HSE06 run on GeP [R3m, no. 160] finished: p-type Fermi surface complexity factor calculated with the HSE06 hybrid functional = 2.6, HSE06 hole effective mass along the lightest direction = 0.13 m0, HSE06-calculated hole mass m_h along the highest-mass direction = 1.35 m0, minimum vertical separation between the two highest valence bands near the VBM (HSE06) = 1.24 eV, assured hole complexity factor calculated with the HSE06 hybrid functional = 2.6, assured hole DOS mass m_dh calculated with the HSE06 hybrid functional = 0.62 m0
HSE06 run on HfMo2O8 [P-3m1, no. 164] finished: p-type Fermi surface complexity factor calculated with the HSE06 hybrid functional = 4.6, HSE06 hole effective mass along the lightest direction = 4.43 m0, HSE06-calculated hole mass m_h along the highest-mass direction = 5.59 m0, minimum vertical separation between the two highest valence bands near the VBM (HSE06) = 0.01 eV, assured hole complexity factor calculated with the HSE06 hybrid functional = 4.6, assured hole DOS mass m_dh calculated with the HSE06 hybrid functional = 10.50 m0